Calculated properties

Q: What does r2SCAN+rVV10 give for Rb2Pb2AsP (P3m1)?
A: The electrons per atom (filled shells, Rb 4p) is 6.0, the band centre from the valence band top (filled shells, Rb 4p) is -12.11 eV, the electrons per atom (filled shells, Pb 6s) is 1.7, the band centre from the valence band top (filled shells, Pb 6s) is -8.11 eV, the electrons per atom (filled shells, Pb 6p) is 2.3 and the electrons per atom (filled shells, As 4s) is 1.7.

Task: estimate the r²SCAN result for MgAgIn (P-6m2).
Answer: electrons per atom (filled shells, Ag 4d) 9.8, band centre from the Fermi level (filled shells, Ag 4d) -5.45 eV, electrons per atom (filled shells, In 5s) 1.4, band centre from the Fermi level (filled shells, In 5s) -5.98 eV, electrons per atom (filled shells, In 5p) 3.0 and band centre from the Fermi level (filled shells, In 5p) -3.06 eV

Q: What does r2SCAN+rVV10 give for Sn5BiSb4 (I4/mmm)?
A: The electrons per atom (filled shells, Bi 6p) is 3.2, the band centre from the Fermi level (filled shells, Bi 6p) is -2.93 eV, the electrons per atom (filled shells, Sb 5s) is 1.7, the band centre from the Fermi level (filled shells, Sb 5s) is -9.12 eV, the electrons per atom (filled shells, Sb 5p) is 3.3 and the band centre from the Fermi level (filled shells, Sb 5p) is -2.87 eV.

Task: estimate the r2SCAN+rVV10 result for C17H17BrO4 (P-1).
Answer: electrons per atom (filled shells, Br 4p) 5.0 and band centre from the valence band top (filled shells, Br 4p) -2.37 eV